Simulation summary

| compound | symmetry | case | functional | remark | orbital moment of the most magnetic element [μB] | energy relative to the unstrained cell [meV/atom] | mean in-plane stress, positive in tension [GPa] |
|---|---|---|---|---|---|---|---|
| CrN₃VZr | P3m1 | +0.75% biaxial strain in the (0001) plane | r2SCAN | doubtful | -0.021 | 1.871 | 3.632 |
| Heusler AlCo₂Ta | - | +2% biaxial strain in the (110) plane | WC | - | 0.058 | 12.32 | 7.524 |
| CoRu₂Sb | Fm-3m | +2% biaxial strain in the (111) plane | rVV10 | - | 0.141 | 12.45 | 6.421 |
| Fe3Al | Fm-3m | +2% biaxial strain in the (111) plane | PBEsol | - | 0.057 | 11.46 | 8.229 |